DFT results

MoO(C2H5)F3* → MoO(C2H4)F3* + H* on Mo(110)
functional: harmonic transition-state theory on rev-vdW-DF2
remark: this method missed its lab check on barriers
lg(k_fwd/s⁻¹) at 200 °C: 6.5
lg(k_fwd/s⁻¹) at 300 °C: 7.6
lg(k_fwd/s⁻¹) at 400 °C: 8.4
common logarithm of the rate constant of the back reaction in s⁻¹ per site, at 300 °C and unit coverages: 0.6

reaction HCOOH* → HCO* + OH* on Ru(0001) precovered with 1.9 (Cp) per nm², surface cell area 1.59 nm²
functional: harmonic transition-state theory on RPBE//rev-vdW-DF2
remark: may be too fast, as any rise to the separated fragments isn't counted; a reactant or product has no intact minimum
lg(k_fwd/s⁻¹) at 200 °C: 7.8
lg(k_fwd/s⁻¹) at 300 °C: 8.5
lg(k_fwd/s⁻¹) at 400 °C: 9.1

loss of a C atom from CH3N(C)CH* to the Rh(111) surface, leaving CH3NCH* + C*
functional: harmonic transition-state theory on optB88-vdW//rev-vdW-DF2
remark: the same calculation in rev-vdW-DF2 missed its lab check on barriers
lg(k_fwd/s⁻¹) at 200 °C: 4.8
lg(k_fwd/s⁻¹) at 300 °C: 6.2
lg(k_fwd/s⁻¹) at 400 °C: 7.2
common logarithm of the rate constant of the back reaction in s⁻¹ per site, at 300 °C and unit coverages: 2.2